Computed values

rutile magnesium fluoride (#136), started as Pnnm by PBEsol -> energy relative to the rutile phase 0.00 meV atom⁻¹
cotunnite-type magnesium hydride by PET-OMAD-S (machine-learned potential) -> energy relative to the rutile phase 61.91 meV atom⁻¹